AuInAg2 (space group P4/mmm) / MS2 (remark: doubtful) / mean Fermi velocity: 9.895 10⁵ m/s